RPBE on rescaled r2SCAN geometries run on Cu (Fm-3m), (111) cleavage through a layer of substitutional Bi on Cu sites, Γ_Bi = 2.01 nm⁻² (1 per 9 primitive 2D cells), cell charge q = 0, cleaved between atomic planes spaced by 2.06 Å (remark: not checked against measurements) finished: change in unrelaxed cleavage energy per Bi atom with respect to the pristine crystal = -1.44 eV, maximum traction under rigid separation (estimated at the r2SCAN peak-traction opening) = 14.4 GPa, relative change in peak traction compared with the pure crystal, estimated at the r2SCAN peak opening = -17.1 %